Calculated properties

Crystal; Symmetry; Case; Theory; Substitutional energy [eV]
zirconium silicon sulfide; P4/nmm; Cl substituting for S, 1 of 8 replaced; PBEsol; 0.86
Cu3SbSe4; I-42m; W substituting for Sb, 1 in 4; MACE-MPA-0 (machine-learned potential); 0.37